Compound  Space group  System  Functional  V/N [Å³ per atom]
HfSe3  P2_1/m, no. 11  -  rVV10  24.4
CdHgSe2  I-42d, no. 122  -  HISS  28.7
MgCd2SeTe2  C2, no. 5  -  PBEsol  28.2
Cu2Sc2STe3  C2, no. 5  biaxial ε∥ = +1%, (100) plane  optPBE-vdW  24.2